DFT results

## WRuO4 (Cmmm), (010) surface, 13.7 Å film
PBEsol results
theoretical band gap: 0.00 eV

## SnWS₄ (P-6m2, no. 187)
HSE06 results
theoretical band gap: 0.49 eV

## Ge2STe (Cm), (010) surface, 6.0 Å film
PBEsol results
ionization energy: 4.81 eV

## m-HfO₂, (010)-oriented surface, 7.8 Å film
revPBE results
remark: doubtful: it includes the strain energy of another functional's geometry
surface energy per unit area: 2.33 J m⁻²